Simulation summary

GGA-PBEsol run on Rh₁₂Nb₃Hf in No. 229 finished: density of states N(E) averaged over approximately EF ± 0.4 eV = 0.672 states/eV per atom, enthalpy of mixing ΔH_mix from the Pm-3m end members NbRh₃ and HfRh₃ = -9.355 meV/atom
HSE run on Ag7Cu2 in P-1, (100) surface, 4.8 Å film (remark: doubtful: a label or description may not fit the structure that was computed) finished: density of states N(E) averaged over approximately EF ± 0.2 eV = 0.263 states/eV per atom
LDA+U run on K2PuCl6 in C2/m, (110) surface, 17.6 Å film finished: net spin moment = 0.4 Bohr magnetons per atom
optB88-vdW run on (100) ZnRh₂Nb surface in No. 139, 8.1 Å slab (remark: doubtful: it includes the strain energy of another functional's geometry) finished: specific surface energy = 2.3 J m-2
r2SCAN+SOC run on CaRuB in P4/nmm, (101) surface, 10.6 Å film finished: specific surface energy = 1.2 J m-2
r²SCAN run on Sn₃Si₄Ge₇ in No. 44, aluminum substitutional on silicon (AlSi) (site 4 of 4), 1-in-8 replacement finished: a-axis lattice constant = 4.085 angstrom, lattice constant b = 4.094 angstrom, unit-cell parameter c = 40.95 angstrom, avg. dopant–NN distance (4 neighbors) = 2.481 angstrom, ΔV_atom/V_atom = 0.748 %
HSE run on (010) TaYN₂ surface in No. 62, 6.4 Å slab (remark: doubtful: it includes the strain energy of another functional's geometry) finished: specific surface energy = 2.1 J m-2
HSE run on Co₃Fe₂, (0001) thin film, ≈10-Å-thick layer, film plane {111} in the underlying cubic frame, outermost Fe exchanged for Ru finished: net spin moment = 1.1 Bohr magnetons per atom